{"compound": "LiAgPa2O6", "space_group": "R3", "method": "DFT-r2SCAN", "mean Bader charge on lithium atoms [e]": 0.91, "mean Bader charge on silver atoms [e]": 0.63, "mean Bader charge on protactinium atoms [e]": 2.98, "mean Bader charge on oxygen atoms [e]": -1.25}
{"compound": "TbMg3", "space_group": "Fm-3m", "method": "DFT-r2SCAN", "mean Bader charge on terbium atoms [e]": 0.52, "mean Bader charge on magnesium atoms [e]": -0.17}
{"compound": "Sc3As2", "space_group": "#62", "method": "DFT-r2SCAN", "mean Bader charge on scandium atoms [e]": 1.35, "mean Bader charge on arsenic atoms [e]": -2.02}
{"compound": "PdDy2BaO5", "space_group": "#127", "method": "DFT-r2SCAN", "mean Bader charge on barium atoms [e]": 1.53, "mean Bader charge on dysprosium atoms [e]": 2.15, "mean Bader charge on palladium atoms [e]": 0.74, "mean Bader charge on oxygen atoms [e]": -1.32}
{"compound": "HgCuKCl5", "space_group": "#15", "method": "r²SCAN+U+rVV10", "mean Bader charge on potassium atoms [e]": 0.88, "mean Bader charge on copper atoms [e]": 1.00, "mean Bader charge on mercury atoms [e]": 0.97, "mean Bader charge on chlorine atoms [e]": -0.57}
{"compound": "MnTiP", "space_group": "#189", "method": "DFT-r2SCAN", "mean Bader charge on titanium atoms [e]": 1.38, "mean Bader charge on manganese atoms [e]": 0.24, "mean Bader charge on phosphorus atoms [e]": -1.62}
{"compound": "C10H11ClO2", "space_group": "P-1", "method": "r²SCAN+rVV10", "mean Bader charge on carbon atoms [e]": 0.19, "mean Bader charge on hydrogen atoms [e]": 0.07, "mean Bader charge on oxygen atoms [e]": -1.18, "mean Bader charge on chlorine atoms [e]": -0.31}
{"compound": "Cs3CaCd2Br9", "space_group": "P-3m1", "method": "r²SCAN+rVV10", "mean Bader charge on cesium atoms [e]": 0.87, "mean Bader charge on calcium atoms [e]": 1.54, "mean Bader charge on cadmium atoms [e]": 1.12, "mean Bader charge on bromine atoms [e]": -0.71}
{"compound": "cubic CdO2", "space_group": "#205", "method": "DFT-r2SCAN", "mean Bader charge on cadmium atoms [e]": 1.36, "mean Bader charge on oxygen atoms [e]": -0.68}
{"compound": "HfZrFeCo", "space_group": "F-43m", "method": "DFT-r2SCAN", "mean Bader charge on hafnium atoms [e]": 1.27, "mean Bader charge on zirconium atoms [e]": 1.35, "mean Bader charge on iron atoms [e]": -1.32, "mean Bader charge on cobalt atoms [e]": -1.30}
{"compound": "Nb2Ba2O7", "space_group": "#12", "method": "DFT-r2SCAN", "mean Bader charge on barium atoms [e]": 1.66, "mean Bader charge on niobium atoms [e]": 2.69, "mean Bader charge on oxygen atoms [e]": -1.24}
{"compound": "MnGdKS3", "space_group": "#63", "method": "r²SCAN+rVV10", "mean Bader charge on potassium atoms [e]": 0.84, "mean Bader charge on gadolinium atoms [e]": 1.91, "mean Bader charge on manganese atoms [e]": 1.11, "mean Bader charge on sulfur atoms [e]": -1.28}
{"compound": "PdBiSe", "space_group": "#156", "method": "DFT-r2SCAN", "mean Bader charge on bismuth atoms [e]": 0.72, "mean Bader charge on palladium atoms [e]": -0.21, "mean Bader charge on selenium atoms [e]": -0.51}
{"compound": "ordered Sn0.5Ge0.5PO4", "space_group": "#12", "method": "DFT-r2SCAN", "mean Bader charge on tin atoms [e]": 1.62, "mean Bader charge on germanium atoms [e]": 2.69, "mean Bader charge on phosphorus atoms [e]": 3.89, "mean Bader charge on oxygen atoms [e]": -1.51}
{"compound": "IrMgBa2O6", "space_group": "#225", "method": "DFT-r2SCAN", "mean Bader charge on barium atoms [e]": 1.59, "mean Bader charge on magnesium atoms [e]": 1.77, "mean Bader charge on iridium atoms [e]": 2.24, "mean Bader charge on oxygen atoms [e]": -1.20}
{"compound": "SrCrThN4", "space_group": "P21/m", "method": "DFT-r2SCAN", "mean Bader charge on strontium atoms [e]": 1.57, "mean Bader charge on chromium atoms [e]": 1.73, "mean Bader charge on thorium atoms [e]": 2.48, "mean Bader charge on nitrogen atoms [e]": -1.44}